Computed values

InCrNbO7 (space group P-3), (0001) facet
functional: band alignment in G0W0 (on r2SCAN's bands)
ionisation energy by G0W0: 10.27 eV
electron affinity by G0W0 at the most stable face: 6.48 eV

Li2AgSb (space group F-43m)
functional: r2SCAN+rVV10
formation energy: -0.49 eV/atom

CaSnF6 (space group P4_2/m)
functional: r2SCAN, averaged at 300 K, over all directions
mean hole mass: 4.55 mₑ

Ca5Sb3 (space group P63/mcm)
functional: r2SCAN meta-GGA
magnetic moment: 0.12 μB/atom

Cu3AsSe2S2 (space group C2), (101) facet
functional: r2SCAN meta-GGA
surface energy: 0.30 J/m2

YScTiO5 (space group Pnma)
functional: HSE06 hybrid DFT
magnetic moment: 0.00 μB/atom

Cu3BS3 (space group Pnma)
functional: r2SCAN+rVV10
bulk modulus: 84 GPa

Lu2MgO4 (space group Fd-3m), (310) facet
functional: r2SCAN meta-GGA
surface energy: 1.40 J/m2

RbZr2Ir3Pd2Al2As2 (space group P6_3/mmc)
functional: r2SCAN meta-GGA
density: 9.21 g/cm³
energy above competing phases: 29 meV/atom
cohesive energy: 5.47 eV/atom
states at Fermi level: 0.27 per eV per atom

TiMoAl2 (space group I4/mmm), (112) facet
functional: r2SCAN meta-GGA
surface energy: 1.72 J/m2

AgBi2O2(PO4) (space group Pna21), (100) surface
functional: r2SCAN+rVV10
surface energy: 0.66 J/m2

orthorhombic BeSiN2 (space group Pna2_1), (210) facet
functional: r2SCAN meta-GGA
surface energy: 2.69 J/m2